[r2SCAN molecular dynamics] p(2×2) asymmetric-dimer model of clean Ge(100), one impact of a neutral 25 eV Ar atom, incident along the normal, on a line that passes 0.78 Å from Ge 3.0 Å below the top and 1.28 Å from Ge 4.4 Å below the top, slab at 0 K, depths below the host's highest atom, negative above it (remark: one trajectory, not a mean): projectile kinetic energy at 1.2 fs = 25.03 eV, projectile kinetic energy at 7.1 fs = 25.01 eV, projectile kinetic energy at 13 fs = 24.87 eV, projectile kinetic energy at 19 fs = 24.29 eV, projectile kinetic energy at 25 fs = 22.52 eV, projectile kinetic energy at 31.5 fs = 18.28 eV
[r2SCAN+rVV10] GaMe3 adsorbed on a free monolayer of MoS2, with one top S in 16 missing, coverage 0.72 × 10¹⁴ cm⁻², molecular state (remark: not checked against measurements): Ead (negative values indicate attraction to the surface) = -0.59 eV
[DD-PBE0 on HSE06 geometries] wurtzite GaN (space group #186), Ge_N center, charge +1, spin 1, about C3v symmetry, nucleus: Ga with 3 N at 1.94 Å and 1 Ge at 2.26 Å, 2.26 Å from the atom with the most spin (remark: the isotropic part lacks core polarization): isotropic hyperfine parameter a(⁶⁹Ga) = -55.3 MHz, Ga-69 dipolar hyperfine constant A_dip (A∥ = A_iso + 2A_dip) = -1.76 MHz
[optB88-vdW//rev-vdW-DF2] the reaction CH2OH* → HCHO* + H* on Ni-terminated δ-Ni2Si(100) (axes b < a < c) (remark: the same calculation in rev-vdW-DF2 missed its lab check): reaction barrier measured from the adsorbed reactant = 0.80 eV